| compound | system | functional | remark | decadic logarithm of the Eyring–Polanyi rate per bond in s⁻¹ at 80 °C with etchant at 1 mol dm⁻³ |
|---|---|---|---|---|
| Ta–O bond scission in aqueous TaO(OH)2-OTaO(OH)2, a molecular model of Ta2O5, by H2O with the aid of NH3 | 3 further explicit waters, etchant at 1 mol/L, hydrolysis | r2SCAN-D4/SMD//B3LYP-D4 | this method missed its lab check; the change with temperature is unreliable; rough, as its top isn't a saddle; the metal has fewer neighbors than in many solids, so may react far more easily than its film; the metal may hold too few waters; ωB97M-V's barriers on metals are below measured ones; forms with a further bridge, which can be much lower, were left out | 3.9 |